Task: estimate the PBE+U result for monoclinic VMn2SrO6 (space group C2/m).
Answer: highest spin magnetic moment among all atomic sites 4.030 Bohr magnetons

Q: What does HSEsol give for Nb2MoVO8 (space group Cmm2) (remark: not the ground state)?
A: The highest spin magnetic moment among all atomic sites is 1.392 Bohr magnetons.